| crystal | space group | case | theory | remark | result |
|---|---|---|---|---|---|
| MnNi6Rh2 | C2/m | - | SevenNet-0 (machine-learned potential) | - | enthalpy of formation 0.0 eV atom⁻¹ |
| Pd4Ag2Hg | Immm | - | SevenNet-0 (machine-learned potential) | - | average volume per atom 17 Å3/atom |
| S3SrY2 | P-3m1 | P3m1 ordering, 33% unlike pairs | WC | doubtful: it includes the strain energy of another functional's geometry | enthalpy of formation -2.3 eV atom⁻¹ |
| Ag2Au3Cu4Sn3 | P3m1 | - | PET-OMat-S (machine-learned potential) | - | average volume per atom 18 Å3/atom |
| AgH4C2N3Se2 | P21/c | - | r2SCAN+D3(BJ) | without LO-TO splitting | maximum zone-center phonon frequency (no LO-TO splitting) 3570 cm-1 |
| CdKLiSe2 | C2/m | - | LMBJ | - | calculated minimum direct band gap 3.108 eV |
| CrPt2 | Cmcm | - | SOGGA | doubtful: it includes the strain energy of another functional's geometry | enthalpy of formation -0.1 eV atom⁻¹ |
| Zn3PbCd6S2Te8 | P1 | - | DFT-HSE06 | - | density 5.608 g cm⁻³; mean nearest-neighbour distance 2.639 Å; a 7.708 Å; b lattice parameter 7.725 Å; lattice constant c 11.99 Å; mean radius of the first coordination shell around the lead site 2.919 Å |
| As4S3Se2 | C2/c | uniaxial [100] strain of -3.6% | rev-vdW-DF2 | - | CBM effective mass 0.55 m_e |
| Cs2H4InK | Cm | - | WC | - | average volume per atom 25 Å3/atom |
| orthorhombic S2Si | - | - | HSE06+D3 | - | longest center-to-vertex distance in the Si coordination polyhedron 2.126 Å |
| PtCoCu2Al6 | P3m1 | - | DFT-PBEsol | - | enthalpy of formation -0.5 eV atom⁻¹ |
| NbRh8 | I4/mmm | - | DFT-PBEsol | - | density of states within about 0.2 eV of the Fermi energy 1.124 states/eV per atom |
| Cd3MgS3Te | P3m1 | at 4 GPa | DFT-PBEsol | doubtful: the gap is so narrow that the bands may be inverted | hole effective mass (harmonic mean over directions) 0.241 m_e |
| ScHfSb | P4/nmm | - | HSEsol | - | density of states within about 0.2 eV of the Fermi energy 0.581 states/eV per atom |
| O3SnTi | Amm2 | - | DFT-PBEsol | - | CBM effective mass 0.96 m_e |